Calculated properties

Sb4O7 in P-1 by r²SCAN -> calculated Eg^dir 3.16 eV, calculated E_gap with SO coupling 3.02 eV
Ni2KRb2F7 in I4/mmm by HSE -> calculated Eg^dir 6.29 eV
C24H42Br2N2S2Si2 in P-1 by HSE -> calculated Eg^dir 3.48 eV, calculated E_gap with SO coupling 3.42 eV
ZnLi2Cs2F6 in R-3m by HSE -> calculated Eg^dir 7.84 eV, calculated E_gap with SO coupling 7.83 eV
LiHfNiAl in F-43m by HSE -> calculated Eg^dir 1.62 eV, calculated E_gap with SO coupling 0.99 eV, calculated direct band gap with SOC 1.45 eV
LaTl2RbCl6 in R3 by HSE -> calculated Eg^dir 5.45 eV, calculated E_gap with SO coupling 4.90 eV, calculated direct band gap with SOC 5.04 eV
PuCa2Tl2O6 in C2/m by HSE -> calculated Eg^dir 2.33 eV
OsEu2H6 in Fm-3m by HSE -> calculated Eg^dir 2.13 eV
CrNaK2Cl6 in Fm-3m by HSE -> calculated Eg^dir 3.93 eV
C2H8AgN2O4Re in P-1 by HSE -> calculated Eg^dir 3.88 eV, calculated E_gap with SO coupling 3.85 eV, calculated direct band gap with SOC 3.85 eV
lautarite (CaI2O6) by HSE -> calculated Eg^dir 5.13 eV, calculated E_gap with SO coupling 5.02 eV, calculated direct band gap with SOC 5.07 eV
Ti3MgS6 in P-3m1 by HSE -> calculated Eg^dir 1.04 eV